Calculated properties

With DFT-r2SCAN, we obtain for a neutral vacant gold site (Va_{Au}) (site 2 of 3) in tetragonal Au5Hf3 (P4/mmm) (32-atom cell) a mean outward relaxation of the nearest neighbours around the defect of -0.086 angstrom and a maximum change in position of a host atom of 0.419 angstrom.

Calculations on tetragonal Ru3NbTi2 (P4/mmm) with r²SCAN+SOC (remark: doubtful: it includes the strain energy of another functional's geometry) yield a formation enthalpy of -0.65 eV atom⁻¹.

Calculations on an aluminum substitutional on platinum (Al_{Pt}) in hexagonal PtLaAs (P63/mmc) (1 in 8) with DFT-r2SCAN yield a lattice constant a of 4.342 angstrom, a c-axis lattice parameter of 8.370 angstrom, an average nearest-neighbor distance at the 3-coordinate dopant site of 2.499 angstrom and a per-atom volume change ΔV/V0 of 0.904 %.

With BEEF-vdW, we obtain for an arsenic substitutional on tin (As_{Sn}) in trigonal Sn2Ta (P3212) (1 in 18) (remark: doubtful: it includes the strain energy of another functional's geometry) a substitution energy of -0.11 eV.